Computed values

When mercury cadmium fluoride (Hg2CdF6) (P42/mnm) is calculated with r2SCAN, the volume is 16.2 Å3/atom.